Within r2SCAN, MgCuLaS3 (P21/m) is found to have a volume of 20.3 Å³ per atom.
Within r²SCAN + SOC, RhNi12Fe3 (P4/mmm) is found to have a magnetic anisotropy constant of -1.11 MJ/m³, a magnetic anisotropy energy of -0.081 meV per magnetic atom and a spin magnetisation of 1.26 T.
SiCl2 (C2/c) was studied in r²SCAN + SOC, where its r2SCAN gap with the coupling equals 2.90 eV.
Within r²SCAN+rVV10, HgH2F3 (P21/m) is found to have a unscreened plasma energy of free electrons of 2.57 eV, a least unscreened plasma energy over polarisations of 0.07 eV, a lowest plasmon of 2.81 eV, an interband onset of 8.01 eV, a width of clear window above plasmon of 5.20 eV and a sunlight absorbed by an opaque piece of 66 %.
Within r²SCAN+U, MnLi2F4 (P4322) is found to have a hole mass (in the ab plane) of 14 m_e and a hole mass (along c) of 32 m_e.
monoclinic Pt2LaGe2 (P21/c) was studied in r2SCAN, where its mean Bader basin volume (La) equals 20.9 Å³, its mean Bader basin volume (Pt) equals 22.7 Å³ and its mean Bader basin volume (Ge) equals 15.6 Å³.
V2Co2Ir2ZnAl (P-4m2) was studied in r2SCAN, where its sizes of spin moments (with spin-orbit coupling, Co) equals 1.63 μB.
Within r²SCAN+U shifted to the HSE06 gap, K2NiRh2O6 (C2/m) is found to have a refractive index at long wavelengths of 2.83, an electronic permittivity of 8.02, a refractive index at 589 nm of 2.90, a birefringence at long wavelengths of 1.334, a birefringence at 589 nm of 2.544 and an onset of direct absorption at 1 per μm of 1.26 eV.
In4Pt4Ba3 (Immm) was studied in r2SCAN, where its mean Bader basin volume (Ba) equals 24.8 Å³, its mean Bader basin volume (Pt) equals 29.4 Å³ and its mean Bader basin volume (In) equals 21.7 Å³.
Within r2SCAN, Al2Ag2Cu3 (C2/m) is found to have a resistivity times mean free path along worst axis of 11.0 ×10⁻¹⁶ Ω m².
Within r2SCAN, Ni2CoCr (I-4m2) is found to have a plasma frequency of 4.61 eV, a rms Fermi velocity of 3.09 ×10⁵ m/s, a resistivity times mean free path of 8.07 ×10⁻¹⁶ Ω m², a lowest plasma frequency of 4.26 eV, a highest plasma frequency of 4.77 eV and a resistivity times mean free path along best axis of 7.21 ×10⁻¹⁶ Ω m².
NiSnS2O8 (C2/m) was studied in r²SCAN+U, where its hole mass (along b) equals 1.7 m_e, its hole mass (at 2° from [10−1]) equals 3.7 m_e and its hole mass (at 4° from [101]) equals 14 m_e.